Relaxed structures from a DFT study of these cases:
- the reaction Ni* + PMe3(g) → Ni(PMe3)* at a top Ni atom (originally bonded to 5 F) on NiF2(110)
- the reaction Ni(PMe3)* + 2 F* → Ni vacancy + NiF2(PMe3)(g) at a top Ni atom (originally bonded to 5 F) on NiF2(110)
- the reaction Ni* + 2 F* → Ni vacancy + NiF2(g) at a top Ni atom (originally bonded to 5 F) on NiF2(110)
- the reaction Ni* + 2 F* + PMe3(g) → Ni vacancy + NiF2(PMe3)(g) at a top Ni atom (originally bonded to 5 F) on NiF2(110)
- the vacancy left by removing a top Ni atom (originally bonded to 5 F) and 2 F on NiF2(110)
- the etch reaction NiF2(s) + PMe3(g) → NiF2(PMe3)(g) of bulk NiF2 (P42/mnm)
- a top Ni atom (originally bonded to 5 F) carrying 1 PMe3 on NiF2(110)

They can include metastable forms and reference structures, such as a clean host or a free molecule. Learned potentials proposed many of the starting structures, and made any amorphous part.

A slab (C3F72H9Ni36P), relaxed in r2SCAN+rVV10 with the first 30 atoms held:
121
Lattice="11.2599 0 0 -3.6543 10.6504 0 0 0 30" pbc="T T F"
F 0.008 0.012 6.001
F 8.783 1.787 6
F 6.296 3.562 6.001
F 3.811 5.337 6.001
F 1.325 7.111 6
F -1.161 8.887 6.001
F 2.423 0.765 7.205
Ni 10.013 0.883 7.187
F 6.344 1 7.158
F -0.063 2.54 7.206
Ni 7.528 2.658 7.186
F 3.859 2.776 7.16
F 8.711 4.315 7.204
Ni 5.042 4.434 7.188
F 1.372 4.551 7.16
F 6.225 6.09 7.204
Ni 2.556 6.208 7.188
F -1.113 6.326 7.159
F 3.739 7.865 7.205
Ni 0.071 7.983 7.187
F 7.661 8.101 7.16
F 1.253 9.64 7.204
Ni -2.415 9.759 7.188
F 5.175 9.876 7.16
Ni 4.384 0.884 7.308
Ni 1.899 2.659 7.31
Ni -0.588 4.435 7.309
Ni 8.187 6.209 7.308
Ni 5.702 7.985 7.309
Ni 3.214 9.76 7.309
F 8.758 1.753 8.553
F 6.273 3.527 8.553
F 3.783 5.302 8.553
F 1.299 7.075 8.554
F -1.185 8.85 8.553
F 7.588 10.628 8.553
F 4.41 0.918 9.242
F 5.725 8.021 9.244
F 3.24 9.794 9.246
F 1.902 2.707 9.252
F -0.563 4.468 9.26
F 8.231 6.229 9.25
Ni 0.01 0.013 10.528
Ni 5.636 0.013 10.529
F 2.009 0.186 10.483
Ni 3.147 1.79 10.514
Ni 8.783 1.788 10.528
F -0.479 1.958 10.512
Ni 6.297 3.564 10.527
F 8.295 3.733 10.511
Ni 3.812 5.338 10.527
F 5.812 5.511 10.482
Ni 1.326 7.113 10.528
Ni 6.96 7.108 10.513
F 3.329 7.287 10.493
Ni -1.16 8.889 10.527
Ni 4.47 8.886 10.529
F 0.84 9.065 10.492
F 6.777 1.613 10.566
F 4.294 3.389 10.56
Ni 0.646 3.575 10.579
F 1.813 5.167 10.587
Ni -1.8 5.323 10.578
F -0.673 6.942 10.586
F 8.099 8.712 10.562
F 5.614 10.484 10.567
F 4.371 0.878 11.815
F 1.906 2.631 11.81
F 8.158 6.207 11.808
F 5.699 7.971 11.813
F 3.209 9.75 11.817
F -0.596 4.424 11.895
F 0.047 0.036 12.51
F 8.798 1.81 12.502
F 6.306 3.606 12.51
F 3.877 5.398 12.509
F 1.381 7.192 12.505
F -1.124 8.97 12.51
Ni 4.406 0.918 13.749
Ni 1.927 2.696 13.737
F 1.465 4.588 13.748
Ni 8.21 6.248 13.735
Ni 5.726 8.018 13.748
Ni 3.243 9.799 13.75
Ni 10.046 0.914 13.849
F 6.366 1.04 13.833
Ni 7.546 2.699 13.849
Ni 2.591 6.245 13.84
F -1.111 6.427 13.754
Ni 0.092 8.028 13.844
F 5.205 9.91 13.832
F -0.009 2.525 13.89
F 3.895 2.816 13.855
F 8.676 4.362 13.889
Ni 5.073 4.472 13.883
F 3.765 7.909 13.939
F 7.686 8.149 13.854
F 1.285 9.678 13.941
Ni -2.387 9.8 13.884
F 2.454 0.802 13.953
Ni -0.555 4.482 13.976
F 6.248 6.133 13.95
F 8.749 1.739 15.037
F 11.254 0.007 15.077
F 6.295 3.548 15.078
F 3.805 5.347 15.072
F 1.312 7.087 15.052
F -1.151 8.885 15.074
P -0.468 4.587 16.282
H 1.891 5.117 16.488
H -0.49 6.992 16.555
H 1.577 3.381 16.678
H -2.111 6.298 16.713
H 10.174 2.344 16.923
H 8.782 3.413 16.922
C 1.218 4.383 16.928
C -1.058 6.161 16.969
C 9.836 3.344 17.191
H 1.222 4.481 18.015
H -0.969 6.153 18.057
H 9.957 3.505 18.265

A slab (C3F72H9Ni36P), relaxed in r2SCAN+rVV10 with the first 30 atoms held:
121
Lattice="11.2599 0 0 -3.6543 10.6504 0 0 0 30" pbc="T T F"
F 0.008 0.012 6.001
F 8.783 1.787 6
F 6.296 3.562 6.001
F 3.811 5.337 6.001
F 1.325 7.111 6
F -1.161 8.887 6.001
F 2.423 0.765 7.205
Ni 10.013 0.883 7.187
F 6.344 1 7.158
F -0.063 2.54 7.206
Ni 7.528 2.658 7.186
F 3.859 2.776 7.16
F 8.711 4.315 7.204
Ni 5.042 4.434 7.188
F 1.372 4.551 7.16
F 6.225 6.09 7.204
Ni 2.556 6.208 7.188
F -1.113 6.326 7.159
F 3.739 7.865 7.205
Ni 0.071 7.983 7.187
F 7.661 8.101 7.16
F 1.253 9.64 7.204
Ni -2.415 9.759 7.188
F 5.175 9.876 7.16
Ni 4.384 0.884 7.308
Ni 1.899 2.659 7.31
Ni -0.588 4.435 7.309
Ni 8.187 6.209 7.308
Ni 5.702 7.985 7.309
Ni 3.214 9.76 7.309
F 8.757 1.751 8.554
F 6.273 3.525 8.553
F 3.782 5.3 8.553
F 1.298 7.074 8.554
F -1.186 8.848 8.553
F 7.586 10.627 8.554
F 4.416 0.925 9.243
F 8.236 6.235 9.25
F 5.729 8.028 9.244
F 3.245 9.8 9.247
F 1.907 2.714 9.251
F -0.558 4.474 9.261
Ni 0.014 0.018 10.528
Ni 5.639 0.018 10.529
F 2.013 0.191 10.475
Ni 3.15 1.795 10.515
Ni 8.786 1.793 10.528
F -0.476 1.963 10.504
Ni 6.301 3.569 10.526
F 8.3 3.737 10.503
Ni 3.816 5.343 10.526
F 5.815 5.516 10.473
Ni 1.329 7.118 10.528
Ni 6.963 7.112 10.513
F 3.333 7.292 10.485
Ni -1.157 8.894 10.528
Ni 4.474 8.891 10.529
F 0.845 9.07 10.484
F 6.781 1.616 10.574
F 4.298 3.394 10.569
Ni 0.65 3.579 10.579
F 1.817 5.171 10.594
Ni -1.797 5.327 10.577
F -0.669 6.947 10.594
F 8.102 8.717 10.569
F 5.617 10.489 10.575
F 4.372 0.877 11.815
F 1.904 2.63 11.811
F 8.158 6.207 11.808
F 5.699 7.971 11.814
F 3.208 9.749 11.817
F -0.595 4.425 11.896
F 0.06 0.052 12.51
F 8.811 1.826 12.503
F 6.319 3.622 12.509
F 3.889 5.413 12.508
F 1.392 7.207 12.504
F -1.112 8.985 12.511
Ni 4.413 0.928 13.748
Ni 1.934 2.706 13.738
F 1.472 4.599 13.736
Ni 8.217 6.258 13.734
F -1.103 6.436 13.745
Ni 5.734 8.027 13.747
Ni 3.25 9.808 13.748
Ni 10.054 0.924 13.848
F 6.374 1.05 13.821
Ni 7.554 2.708 13.848
F 3.903 2.827 13.842
Ni 2.6 6.254 13.837
Ni 0.101 8.037 13.845
F 7.694 8.159 13.843
F 5.212 9.92 13.819
F -0.002 2.536 13.9
F 8.683 4.372 13.898
Ni 5.081 4.482 13.881
F 3.774 7.919 13.948
Ni -2.379 9.81 13.883
F 2.462 0.813 13.964
Ni -0.548 4.494 13.974
F 6.255 6.143 13.959
F 1.294 9.689 13.952
F 8.751 1.742 15.036
F -0.003 0.01 15.077
F 6.298 3.551 15.077
F 3.808 5.35 15.07
F 1.321 7.093 15.05
F -1.149 8.887 15.073
P -0.449 4.595 16.281
H 1.934 5.028 16.459
H -0.376 6.992 16.588
H 1.546 3.304 16.653
H -2.023 6.364 16.739
H 10.125 2.368 16.908
H 8.767 3.479 16.918
C 1.235 4.322 16.906
C -0.977 6.179 16.991
C 9.819 3.375 17.184
H 1.257 4.418 17.994
H -0.887 6.149 18.079
H 9.948 3.527 18.258

A slab (C3F72H9Ni36P), relaxed in r2SCAN+rVV10 with the first 30 atoms held:
121
Lattice="11.2599 0 0 -3.6543 10.6504 0 0 0 30" pbc="T T F"
F 0.008 0.012 6.001
F 8.783 1.787 6
F 6.296 3.562 6.001
F 3.811 5.337 6.001
F 1.325 7.111 6
F -1.161 8.887 6.001
F 2.423 0.765 7.205
Ni 10.013 0.883 7.187
F 6.344 1 7.158
F -0.063 2.54 7.206
Ni 7.528 2.658 7.186
F 3.859 2.776 7.16
F 8.711 4.315 7.204
Ni 5.042 4.434 7.188
F 1.372 4.551 7.16
F 6.225 6.09 7.204
Ni 2.556 6.208 7.188
F -1.113 6.326 7.159
F 3.739 7.865 7.205
Ni 0.071 7.983 7.187
F 7.661 8.101 7.16
F 1.253 9.64 7.204
Ni -2.415 9.759 7.188
F 5.175 9.876 7.16
Ni 4.384 0.884 7.308
Ni 1.899 2.659 7.31
Ni -0.588 4.435 7.309
Ni 8.187 6.209 7.308
Ni 5.702 7.985 7.309
Ni 3.214 9.76 7.309
F 8.757 1.751 8.554
F 6.272 3.525 8.553
F 3.782 5.3 8.553
F 1.298 7.074 8.554
F -1.186 8.848 8.553
F 7.586 10.627 8.553
F 4.416 0.925 9.243
F 8.236 6.235 9.25
F 5.729 8.028 9.243
F 3.245 9.8 9.247
F 1.907 2.714 9.251
F -0.558 4.474 9.261
Ni 0.014 0.018 10.527
Ni 5.639 0.018 10.529
F 2.012 0.191 10.474
Ni 3.15 1.795 10.515
Ni 8.786 1.793 10.528
F -0.476 1.963 10.504
Ni 6.301 3.569 10.527
F 8.3 3.737 10.503
Ni 3.816 5.343 10.526
F 5.815 5.516 10.473
Ni 1.329 7.118 10.528
Ni 6.963 7.112 10.513
F 3.333 7.292 10.485
Ni -1.157 8.894 10.528
Ni 4.474 8.891 10.529
F 0.845 9.07 10.484
F 6.781 1.616 10.575
F 4.298 3.394 10.569
Ni 0.65 3.579 10.579
F 1.817 5.172 10.594
Ni -1.797 5.327 10.577
F -0.669 6.946 10.594
F 8.102 8.717 10.569
F 5.617 10.489 10.575
F 4.372 0.877 11.814
F 1.904 2.63 11.811
F 8.158 6.206 11.808
F 5.699 7.971 11.813
F 3.208 9.749 11.817
F -0.595 4.425 11.896
F 0.06 0.052 12.51
F 8.811 1.827 12.503
F 6.319 3.622 12.509
F 3.889 5.414 12.508
F 1.393 7.207 12.504
F -1.112 8.985 12.511
Ni 4.413 0.928 13.748
Ni 1.934 2.706 13.738
F 1.472 4.599 13.737
Ni 8.217 6.258 13.734
F -1.103 6.436 13.745
Ni 5.734 8.027 13.747
Ni 3.25 9.808 13.748
Ni 10.054 0.924 13.848
F 6.375 1.051 13.82
Ni 7.554 2.709 13.848
F 3.903 2.827 13.842
Ni 2.6 6.254 13.837
Ni 0.101 8.037 13.845
F 7.694 8.16 13.843
F 5.213 9.92 13.819
F -0.002 2.536 13.901
F 8.683 4.373 13.899
Ni 5.081 4.482 13.881
F 3.774 7.919 13.948
Ni -2.379 9.81 13.883
F 2.462 0.813 13.964
Ni -0.548 4.495 13.975
F 6.255 6.143 13.96
F 1.294 9.689 13.952
F 8.751 1.742 15.036
F -0.002 0.01 15.077
F 6.299 3.551 15.077
F 3.808 5.35 15.071
F 1.322 7.093 15.05
F -1.149 8.887 15.074
P -0.448 4.595 16.281
H 1.936 5.018 16.458
H -0.357 6.99 16.597
H 1.54 3.296 16.653
H -2.012 6.378 16.732
H 10.115 2.37 16.906
H 8.763 3.489 16.92
C 1.234 4.316 16.906
C -0.969 6.182 16.993
C 9.815 3.379 17.184
H 1.258 4.413 17.993
H -0.888 6.147 18.081
H 9.946 3.528 18.258

A slab (C3F72H9Ni36P), relaxed in r2SCAN+rVV10 with the first 30 atoms held:
121
Lattice="11.2599 0 0 -3.6543 10.6504 0 0 0 30" pbc="T T F"
F 0.008 0.012 6.001
F 8.783 1.787 6
F 6.296 3.562 6.001
F 3.811 5.337 6.001
F 1.325 7.111 6
F -1.161 8.887 6.001
F 2.423 0.765 7.205
Ni 10.013 0.883 7.187
F 6.344 1 7.158
F -0.063 2.54 7.206
Ni 7.528 2.658 7.186
F 3.859 2.776 7.16
F 8.711 4.315 7.204
Ni 5.042 4.434 7.188
F 1.372 4.551 7.16
F 6.225 6.09 7.204
Ni 2.556 6.208 7.188
F -1.113 6.326 7.159
F 3.739 7.865 7.205
Ni 0.071 7.983 7.187
F 7.661 8.101 7.16
F 1.253 9.64 7.204
Ni -2.415 9.759 7.188
F 5.175 9.876 7.16
Ni 4.384 0.884 7.308
Ni 1.899 2.659 7.31
Ni -0.588 4.435 7.309
Ni 8.187 6.209 7.308
Ni 5.702 7.985 7.309
Ni 3.214 9.76 7.309
F 8.757 1.752 8.553
F 6.273 3.525 8.553
F 3.782 5.3 8.554
F 1.298 7.074 8.553
F -1.185 8.848 8.552
F 7.586 10.627 8.553
F 4.417 0.927 9.242
F 5.732 8.029 9.244
F 3.247 9.802 9.246
F 1.909 2.716 9.251
F -0.559 4.478 9.26
F 8.237 6.238 9.251
Ni 0.014 0.019 10.526
Ni 5.641 0.019 10.529
F 2.013 0.193 10.471
Ni 3.151 1.796 10.513
Ni 8.787 1.795 10.527
F -0.475 1.965 10.501
Ni 6.301 3.571 10.527
F 8.3 3.74 10.503
Ni 3.817 5.345 10.528
F 5.816 5.518 10.473
Ni 1.331 7.12 10.527
Ni 6.965 7.113 10.515
F 3.334 7.294 10.482
Ni -1.156 8.896 10.526
Ni 4.476 8.892 10.529
F 0.845 9.071 10.482
F 6.782 1.62 10.576
F 4.299 3.395 10.57
Ni 0.651 3.582 10.577
F 1.817 5.174 10.594
Ni -1.797 5.33 10.581
F -0.668 6.949 10.595
F 8.104 8.719 10.57
F 5.618 10.491 10.576
F 4.371 0.878 11.813
F 1.906 2.633 11.807
F 8.157 6.207 11.813
F 5.698 7.97 11.815
F 3.209 9.75 11.816
F -0.592 4.425 11.895
F 0.06 0.055 12.508
F 8.812 1.83 12.5
F 6.32 3.629 12.509
F 3.889 5.419 12.511
F 1.397 7.209 12.503
F -1.112 8.99 12.506
Ni 4.417 0.931 13.747
Ni 1.937 2.705 13.733
F 1.477 4.598 13.748
Ni 8.224 6.261 13.742
F -1.095 6.437 13.731
Ni 5.736 8.029 13.749
Ni 3.252 9.81 13.748
Ni 10.053 0.927 13.846
F 6.375 1.053 13.817
Ni 7.554 2.713 13.846
F 3.905 2.828 13.84
Ni 2.599 6.257 13.845
Ni 0.102 8.043 13.836
F 7.697 8.162 13.84
F 5.215 9.922 13.817
F 0.002 2.533 13.897
F 8.689 4.375 13.901
Ni 5.082 4.487 13.883
F 1.295 9.692 13.95
Ni -2.38 9.814 13.88
F 2.465 0.814 13.961
Ni -0.54 4.492 13.974
F 6.261 6.146 13.969
F 3.776 7.921 13.954
F 8.75 1.744 15.034
F 1.31 7.105 15.05
F -0.003 0.013 15.073
F 6.299 3.553 15.076
F 3.808 5.349 15.073
F -1.147 8.89 15.07
P -0.494 4.625 16.28
H -0.901 7.012 16.437
H 1.719 5.532 16.618
H 8.863 6.062 16.588
H 1.706 3.77 16.784
H 10.407 2.327 16.932
H 8.899 3.225 16.895
C -1.342 6.118 16.874
C 1.163 4.687 17.02
C 9.947 3.283 17.184
H -1.295 6.177 17.964
H 1.082 4.771 18.106
H 10.032 3.464 18.258

A molecule (C3F2H9NiP, net moment 2 μB), relaxed in r2SCAN+rVV10:
16
C3F2H9NiP
Ni -0.519 -1.515 1.807
F 1.116 -1.525 2.492
F -2.236 -1.88 1.633
P -0.076 -0.111 0.106
C -1.431 0.238 -1.049
C 0.48 1.517 0.69
C 1.299 -0.691 -0.929
H -2.272 0.654 -0.494
H -1.124 0.937 -1.83
H -1.763 -0.695 -1.503
H 1.328 1.373 1.36
H -0.321 1.999 1.249
H 0.774 2.158 -0.143
H 1.564 0.048 -1.688
H 2.157 -0.882 -0.285
H 1.022 -1.625 -1.418

A molecule (C3F2H9NiP), relaxed in r2SCAN+rVV10:
16
C3F2H9NiP
Ni 0.352 -1.733 -1.349
F -1.028 -1.582 -2.401
F 1.815 -2.144 -0.473
P 0.007 -0.142 -0.128
C -1.492 0.777 -0.536
C 1.375 1.042 -0.16
C -0.134 -0.638 1.605
H -1.422 1.127 -1.565
H -1.625 1.621 0.142
H -2.346 0.104 -0.472
H 1.208 1.842 0.564
H 1.469 1.468 -1.158
H 2.291 0.504 0.08
H 0.762 -1.2 1.867
H -0.231 0.237 2.251
H -1.002 -1.284 1.733
